Compound  Symmetry  Case  Functional  Remark  Defect formation energy [eV]
MgLa3O  Pm-3m  neutral Mg-on-La antisite, 40-atom cell, from the pure elements  hybrid DFT (HSE06)  doubtful: it includes the strain energy of another functional's geometry  0.88
indium aluminum arsenide In5Al3As8  Cm, #8  neutral arsenic vacancy (site 3 of 8), pure-element reservoirs, 32-atom supercell  r2SCAN+D3(BJ)  doubtful: it includes the strain energy of another functional's geometry  2.61
Hf2Nb2CN3  P4/mmm, #123  neutral hafnium vacancy (next to 2 C and 4 N), pure-element reservoirs, 32-atom supercell  DFT (PBEsol)  doubtful  3.56
Sc-Rh-In compound Sc4Rh5In  P4/mmm, #123  neutral rhodium vacancy (next to 6 Rh and 8 Sc), pure-element reservoirs, 40-atom supercell  hybrid DFT (HSE06)  doubtful: it includes the strain energy of another functional's geometry  3.18
Ba4Au3Al  Pmm2  neutral Al-on-Au antisite (site 2 of 3), 32-atom cell, from the pure elements  MACE-MPA-0 (machine-learned potential)  -  1.23
Cu2MnSiSe4  I-42m, #121  neutral copper vacancy, pure-element reservoirs, 32-atom supercell  MACE-MPA-0 (machine-learned potential)  -  0.13
lithium cobalt(II) phosphate  C2/c, #15  neutral phosphorus on the cobalt site, pure-element reservoirs, 42-atom supercell  r2SCAN+rVV10  -  3.83
BaHfS3  Cmcm  neutral Ba vacancy, 30-atom cell, from the pure elements  DFT-LDA  doubtful: it includes the strain energy of another functional's geometry  6.45
InGa5AsSb5  P3m1, #156  neutral antimony vacancy (site 5 of 5), pure-element reservoirs, 36-atom supercell  DFT-LDA  doubtful: it includes the strain energy of another functional's geometry  1.80
Hf2Se3Te  C2/m, #12  neutral selenium vacancy (site 2 of 3), pure-element reservoirs, 24-atom supercell  OFR2  doubtful: it includes the strain energy of another functional's geometry  4.18
V-W compound V2W  Fd-3m, #227  neutral vanadium on the tungsten site, W-rich case, periodic cell with 24 atoms  DFT-LDA  doubtful: it includes the strain energy of another functional's geometry  0.42
Al3B2As5  I-4m2, #119  neutral boron vacancy, pure-element reservoirs, 50-atom supercell  hybrid DFT (HSE06)  doubtful: it includes the strain energy of another functional's geometry  1.92
thorium iron silicide ThFe2Si2  I4/mmm, #139  neutral iron self-interstitial, pure-element reservoirs, 25-atom supercell  SevenNet-l3i5 (machine-learned potential)  -  1.79
strontium scandium ruthenium oxide Sr2ScRuO6  C2/m, #12  neutral strontium vacancy, pure-element reservoirs, 30-atom supercell  MACE-MPA-0+D3(BJ) (machine-learned potential)  not the ground state  7.22
GaAlAsSb  P3m1  neutral Ga vacancy, 36-atom cell, from the pure elements  DFT (r2SCAN)  -  3.07
Li2Cu2TeO6  C2/m, #12  neutral copper vacancy, pure-element reservoirs, 33-atom supercell  r2SCAN+D3(BJ)-ATM  doubtful: it includes the strain energy of another functional's geometry  2.45
CaInVF6  P312  neutral Cu interstitial, 27-atom cell, from the pure elements  DFT (PBEsol)  -  2.30
Y-Rh-Au compound Y5Rh2Au  Fmmm, #69  neutral gold on the yttrium site (4-fold site), pure-element reservoirs, 32-atom supercell  DFT (r2SCAN)  -  -0.89
VCr3  P4/mmm  neutral Cr-on-V antisite, 32-atom cell, Cr-rich  DFT-LDA  doubtful: it includes the strain energy of another functional's geometry  0.14
tin silicide SnSi11  P31m, #157  neutral silicon vacancy (site 2 of 5), Sn-rich case, periodic cell with 36 atoms  BEEF-vdW  doubtful: it includes the strain energy of another functional's geometry  2.66
Ta-Zn compound TaZn7  Fm-3m, #225  neutral tantalum on the zinc site (next to 12 Zn), Ta-rich case, periodic cell with 32 atoms  DFT (PBEsol)  doubtful  -0.30
strontium ruthenium oxide Sr3RuO6  R-3, #148  neutral strontium vacancy, pure-element reservoirs, 40-atom supercell  DFT (r2SCAN)  -  7.52
SrLaAgS2Te  Cmcm, #63  neutral tellurium on the sulfur site, pure-element reservoirs, 36-atom supercell  PBEsol+D3(BJ)  doubtful: it includes the strain energy of another functional's geometry  0.88
Rb2GeCl4Br2  I4/mmm, #139  neutral rubidium vacancy, pure-element reservoirs, 36-atom supercell  MACE-MPA-0 (machine-learned potential)  -  3.97